According to PBE0-D3(BJ), the gas-phase reaction BH2(NHMe) → BH + MeNH2 has an absolute value of the TS imaginary frequency of 1412 cm⁻¹, a TS B-H bond distance (cleaving bond) of 1.469 Å, a TS B-N bond distance (cleaving bond) of 1.510 Å and a forming N-H bond length in the transition state of 1.172 Å.

At the PBE0-D3(BJ) level, the gas-phase reaction S(OtBu)2 → S(OH)(OtBu) + Me2C=CH2 shows an absolute value of the TS imaginary frequency of 1385 cm⁻¹, a TS C-H bond distance (cleaving bond) of 1.268 Å, a TS O-C bond distance (cleaving bond) of 2.467 Å and a forming O-H bond length in the transition state of 1.390 Å.

According to PBE0-D3(BJ), the gas-phase reaction CrO2Cl2 + HF → CrO2FCl + HCl has an absolute value of the TS imaginary frequency of 556 cm⁻¹, a TS F-H bond distance (cleaving bond) of 1.256 Å, a TS Cr-Cl bond distance (cleaving bond) of 2.543 Å, a forming Cl-H bond length in the transition state of 1.444 Å and a forming Cr-F bond length in the transition state of 1.903 Å.

According to PBE0-D3(BJ), the gas-phase reaction Ta(nPr)Cl4 → TaHCl4 + propene has an absolute value of the TS imaginary frequency of 232 cm⁻¹, a TS C-H bond distance (cleaving bond) of 1.785 Å, a TS Ta-C bond distance (cleaving bond) of 2.456 Å and a forming Ta-H bond length in the transition state of 1.775 Å.

According to PBE0-D3(BJ), the gas-phase reaction Nb(NMe2)5 + H2O → Nb(NMe2)4(OH) + HNMe2 has an absolute value of the TS imaginary frequency of 388 cm⁻¹, a TS O-H bond distance (cleaving bond) of 1.090 Å, a TS Nb-N bond distance (cleaving bond) of 2.241 Å, a forming N-H bond length in the transition state of 1.472 Å and a forming Nb-O bond length in the transition state of 2.355 Å.

According to PBE0-D3(BJ), the gas-phase reaction InH2Et → InH + C2H6 has an absolute value of the TS imaginary frequency of 1141 cm⁻¹, a TS In-H bond distance (cleaving bond) of 1.675 Å, a TS In-C bond distance (cleaving bond) of 2.514 Å and a forming C-H bond length in the transition state of 1.922 Å.

According to PBE0-D3(BJ), the gas-phase reaction Ta(NtBu)(OtBu)3 → Ta(NtBu)(OH)(OtBu)2 + Me2C=CH2 has an absolute value of the TS imaginary frequency of 1400 cm⁻¹, a TS C-H bond distance (cleaving bond) of 1.247 Å, a TS O-C bond distance (cleaving bond) of 2.228 Å and a forming O-H bond length in the transition state of 1.439 Å.

According to PBE0-D3(BJ), the gas-phase reaction Co(iPr-amd)2 + H2 → CoH(iPr-amd) + HiPr-amd (iPr-amd: N,N'-diisopropylacetamidinato) has an absolute value of the TS imaginary frequency of 659 cm⁻¹, a d(H-H) of the breaking bond in the transition state of 0.937 Å, a TS Co-N bond distance (cleaving bond) of 2.691 Å, a forming N-H bond length in the transition state of 1.471 Å and a forming Co-H bond length in the transition state of 1.766 Å.

At the PBE0-D3(BJ) level, the gas-phase reaction SiCl3(NEtMe) → SiCl3(NHMe) + C2H4 shows an absolute value of the TS imaginary frequency of 2075 cm⁻¹, a TS C-H bond distance (cleaving bond) of 1.411 Å, a TS N-C bond distance (cleaving bond) of 1.987 Å and a forming N-H bond length in the transition state of 1.338 Å.

According to PBE0-D3(BJ), the gas-phase reaction Hf(OtBu)4 + H2O → Hf(OH)(OtBu)3 + tBuOH has an absolute value of the TS imaginary frequency of 711 cm⁻¹, a TS O-H bond distance (cleaving bond) of 1.264 Å, a TS Hf-O bond distance (cleaving bond) of 2.168 Å, a forming O-H bond length in the transition state of 1.149 Å and a forming Hf-O bond length in the transition state of 2.220 Å.

According to PBE0-D3(BJ), the gas-phase reaction SnMe(NMe2)3 + NH3 → SnMe(NH2)(NMe2)2 + HNMe2 has an absolute value of the TS imaginary frequency of 1219 cm⁻¹, a TS N-H bond distance (cleaving bond) of 1.319 Å, a TS Sn-N bond distance (cleaving bond) of 2.206 Å, a forming N-H bond length in the transition state of 1.263 Å and a forming Sn-N bond length in the transition state of 2.335 Å.

According to PBE0-D3(BJ), the gas-phase reaction Ru(hfac)2 + H2O → Ru(OH)(hfac) + Hhfac (hfac: hexafluoroacetylacetonato) has an absolute value of the TS imaginary frequency of 895 cm⁻¹, a TS O-H bond distance (cleaving bond) of 1.383 Å, a TS Ru-O bond distance (cleaving bond) of 2.093 Å, a forming O-H bond length in the transition state of 1.099 Å and a forming Ru-O bond length in the transition state of 2.003 Å.

According to PBE0-D3(BJ), the gas-phase reaction Si(nBu)(OMe)3 → SiH(OMe)3 + C4H8 (C4H8: 1-butene) has an absolute value of the TS imaginary frequency of 519 cm⁻¹, a TS C-H bond distance (cleaving bond) of 1.814 Å, a TS Si-C bond distance (cleaving bond) of 2.144 Å and a forming Si-H bond length in the transition state of 1.578 Å.

According to PBE0-D3(BJ), the gas-phase reaction MoOCl3 + NH3 → MoOCl2(NH2) + HCl has an absolute value of the TS imaginary frequency of 219 cm⁻¹, a TS N-H bond distance (cleaving bond) of 1.830 Å, a TS Mo-Cl bond distance (cleaving bond) of 2.786 Å, a forming Cl-H bond length in the transition state of 1.329 Å and a forming Mo-N bond length in the transition state of 1.993 Å.

According to PBE0-D3(BJ), the gas-phase reaction Nb(NEtMe)5 → NbH(NEtMe)4 + MeN=CHMe has an absolute value of the TS imaginary frequency of 224 cm⁻¹, a TS C-H bond distance (cleaving bond) of 1.869 Å, a TS Nb-N bond distance (cleaving bond) of 2.467 Å and a forming Nb-H bond length in the transition state of 1.844 Å.

At the PBE0-D3(BJ) level, the gas-phase reaction CH3C(CH2)OH → CH2CCH2 + H2O shows a transition-state imaginary frequency, given as a positive number of 1386 cm⁻¹, a stretched C-H bond length in the TS geometry (bond breaking) of 1.612 Å, a stretched C-O bond length in the TS geometry (bond breaking) of 1.664 Å and an O-H bond length in the transition state (forming bond) of 1.115 Å.